DFT results

Compound	System	Functional	Remark	Soft-mode fraction of the ionic dielectric constant along c
Sn-alloyed SrTiO₃ perovskite with 6 Sn on the Ti sublattice per 8 formula units	one special quasirandom structure, stress-free, space group P21, pseudo-cubic axes ordered a ≤ b ≤ c	LDA	the same calculation in r2SCAN+rVV10 missed its lab check; omits the quantum motion that keeps real SrTiO3 non-polar	0.20